DFT results

formula, space group, theory, result
Co6Fe4NiPt, Fmm2, DFT-PBEsol, Pt–neighbour distance averaged over the 12 closest atoms 2.547 angstrom
Fe3Co3PdPt2Ni3, Pm, DFT-PBEsol, Pt–neighbour distance averaged over the 12 closest atoms 2.590 angstrom; Pd–neighbour distance averaged over the 12 closest atoms 2.619 angstrom
Pt5Au3Ag2, P1, DFT-PBEsol, Pt–neighbour distance averaged over the 12 closest atoms 2.816 angstrom
Pt2Au, C2/c, DFT (r2SCAN), Pt–neighbour distance averaged over the 12 closest atoms 2.826 angstrom